{"formula": "C15H10BrNO2", "sg": "Cc", "xc": "r²SCAN+rVV10", "ΔHf [eV per atom]": -0.09}
{"formula": "Ca2Cu4Ge3Pd", "sg": "P-4m2", "xc": "r²SCAN", "ΔHf [eV per atom]": -0.38}
{"formula": "CuLa2P3Pd4", "sg": "P-4m2", "xc": "r²SCAN", "ΔHf [eV per atom]": -0.98}
{"formula": "Cu6MgOF11", "sg": "P1", "xc": "r²SCAN+U", "ΔHf [eV per atom]": -1.94}
{"formula": "C10H11ClCuN4O", "sg": "P-1", "xc": "r²SCAN+rVV10", "ΔHf [eV per atom]": -0.08}
{"formula": "BaCaCo2Fe2O7", "sg": "P1", "xc": "r²SCAN+U", "ΔHf [eV per atom]": -2.04}
{"formula": "Tb3AcS6", "sg": "P21/m", "xc": "r²SCAN+rVV10", "ΔHf [eV per atom]": -2.48}
{"formula": "Cu3Mn3Te8", "sg": "R-3m", "xc": "r²SCAN", "ΔHf [eV per atom]": -0.27}